SrLa7 in Immm
functional: r²SCAN
mean atomic volume: 40.7 Å³/atom

Cs2PbCdBr6 in #225
functional: r²SCAN+rVV10
VBM-referenced center of mass of the occupied Cd 4d partial DOS: -7.79 eV
bromine 4p occupation number per atom: 5.6
VBM-referenced center of mass of the occupied Br 4p partial DOS: -1.81 eV

NaCl-type CaSe
functional: r²SCAN+rVV10 shifted to the HSE06 gap
threshold energy for direct absorption of 10 per micrometer: 4.09 eV
α_direct at λ = 589 nm: 0.00 per μm
maximum theoretical PV efficiency for a 0.5-micrometer-thick absorber (direct absorption only): 0.0 %

Sr2RhTaO6 in #87
functional: r²SCAN
rhodium 4d occupation number per atom: 7.2
VBM-referenced center of mass of the occupied Rh 4d partial DOS: -2.63 eV
tantalum 5d occupation number per atom: 2.5
VBM-referenced center of mass of the occupied Ta 5d partial DOS: -5.18 eV
oxygen 2p occupation number per atom: 5.1
VBM-referenced center of mass of the occupied O 2p partial DOS: -3.84 eV

Zr2V3Mn in R-3m
functional: r²SCAN
reflection dip wavelength λ_dip: 410 nm
reflectance at the dip: 52 %

Zr2Se3 in #9
functional: r²SCAN
average Bader volume of Zr: 14.2 Å3
average Bader volume of Se: 29.5 Å3

ZrIn in #123
functional: r²SCAN
density of states at the Fermi energy: 0.58 per eV per atom

WB2 in #166
functional: r²SCAN
nearest-neighbour spacing d(B–B): 1.81 Å
shortest W–B bond length: 2.25 Å

CoSnF4 in #5
functional: r²SCAN+U
m*h,b: 3.8 mₑ
mh at 13° to the (001) plane normal: 5.1 mₑ
effective hole mass along a direction 13° from the a axis: 7.0 mₑ

Ba4Mn3O7(BO3) in #38
functional: r²SCAN+U
calculated bandgap energy: 1.16 eV

Nb6Co16Si7 in Fm-3m
functional: r²SCAN
average Bader volume of Nb: 14.2 Å3
average Bader volume of Co: 11.5 Å3
average Bader volume of Si: 11.3 Å3

Ba2AmRuO6 in Fm-3m
functional: r²SCAN
calculated E_gap with SO coupling: 0.00 eV

UPu2S5 in #62
functional: r²SCAN
mean atomic volume: 22.1 Å³/atom

ScNbRh2 in P4/mmm
functional: r²SCAN
mean atomic volume: 16.1 Å³/atom

NbPtSi in Pnma
functional: r²SCAN
imaginary part of the interband dielectric function at 3 eV: 16
imaginary part of the interband dielectric function at 5 eV: 11

YNb3(PO4)6 in R3
functional: r²SCAN shifted to the HSE06 gap
ordinary refractive index at 589 nm: 1.81
n (E ∥ c, λ = 589 nm): 1.80

SrAu6InSb2 in #63
functional: r²SCAN
(ρλ)_max (worst transport axis): 67.4 ×10⁻¹⁶ Ω m²

CsYSeS in #164
functional: r²SCAN+rVV10
mean Bader charge on cesium atoms: 0.77 e
mean Bader charge on yttrium atoms: 2.01 e
mean Bader charge on selenium atoms: -1.37 e
mean Bader charge on sulfur atoms: -1.42 e

LiMgScF6 in #102
functional: r²SCAN
E_above_hull: 7 meV/atom
energy of cohesion: 5.27 eV per atom
density ρ: 3.09 g cm⁻³

CaGa2S4 in #66
functional: r²SCAN+SOC
spin-orbit-induced spin splitting in the valence band: 0.00 meV
valence-band spin-splitting constant: 0.00 eV Å
spin splitting ΔCB: 0.00 meV
spin-splitting coefficient αCB: 0.00 eV Å

C10H14O4Pd in #14
functional: r²SCAN+rVV10 shifted to the HSE06 gap
static refractive index n(0): 1.79
high-frequency dielectric constant ε∞: 3.20
index of refraction n for 589 nm light: 1.83
long-wavelength Δn: 0.224
birefringence value (Δn) at λ = 589 nm: 0.264
Abbe number: 23

Y6GaBi2 in #189
functional: r²SCAN+rVV10
calculated bandgap energy: 0.00 eV

Tl-1212 TlSr2CaCu2O7
functional: r²SCAN
C11: 234 GPa
C12: 102 GPa
C13: 72.0 GPa
C33: 199 GPa
C44: 57.1 GPa
C66: 78.5 GPa

C20H22Br2N2O2 in P-1
functional: r²SCAN+rVV10
hole mass 13° off [111]: 6.0 mₑ
hole mass 16° off [1−10]: 12 mₑ
hole mass 11° off [11−1]: 20 mₑ